| Compound | System | Theory | Remark | Result |
|---|---|---|---|---|
| reaction Rh(C2H4)2(acac)* → Rh(CH3C(O)CHC(CH2)O)(C2H4)2* + H* on Rh(211) precovered with 7.9 NH per nm² | 1.78 nm² cell, acac: acetylacetonate | RPBE//rev-vdW-DF2 | - | transition-state energy referenced to the vapour-phase reactant 1.88 eV |
| reaction Ru(PhEt)(chd)* → Ru(chd)* + PhEt* on Ru(10-15) precovered with 5.9 NH per nm² | 1.69 nm² cell, PhEt: ethylbenzene, chd: 1,3-cyclohexadiene | rev-vdW-DF2 | this method missed its lab check on clean surfaces' barriers; the layer rearranges into a higher form than its reference, and a lower one may exist; the search may have missed a lower arrangement of the layer | transition-state energy referenced to the vapour-phase reactant -2.49 eV |
| H loss from adsorbed CoH(PF3)4 to give Co(PF3)4* and H* on the Co/Si termination of CoSi(100) after preadsorption of 3.8 I atoms nm⁻² | 1.56 nm² of surface per periodic cell | optB88-vdW//rev-vdW-DF2 | the same calculation in rev-vdW-DF2 missed its lab check on clean surfaces' barriers; the search may have missed a lower arrangement of the layer; any barrier to entering the layer is left out | transition-state energy referenced to the vapour-phase reactant -0.24 eV |
| reaction IrCp(CO)2* → Ir(CO)2* + (Cp)* on Ir(111) precovered with 1.2 (Cp) per nm² | 1.61 nm² of surface per periodic cell | optB88-vdW//rev-vdW-DF2 | the same calculation in rev-vdW-DF2 missed its lab check on clean surfaces' barriers | transition-state energy referenced to the vapour-phase reactant -2.77 eV; difference in gas-referenced transition-state energy between the covered and clean surfaces (covered − clean) 0.25 eV |
| the reaction Mo(PhEt)2* → Mo(PhEt)* + PhEt* on Mo(321) precovered with 5.4 CO per nm² | 1.67 nm² cell, PhEt: ethylbenzene | RPBE//rev-vdW-DF2 | - | transition-state energy referenced to the vapour-phase reactant -0.63 eV; difference in gas-referenced transition-state energy between the covered and clean surfaces (covered − clean) 1.99 eV |
| the reaction Cu(hfac)(cod)* → Cu(hfac)* + cod* on Al-terminated θ-CuAl2(001) precovered with 3.8 C2H5 per nm² | 1.83 nm² cell, cod: 1,5-cyclooctadiene, hfac: hexafluoroacetylacetonate | rev-vdW-DF2 | this method missed its lab check on clean surfaces' barriers; the surface itself rearranges; the layer rearranges into a higher form than its reference, and a lower one may exist; further bonds break past the saddle | transition-state energy referenced to the vapour-phase reactant -1.79 eV |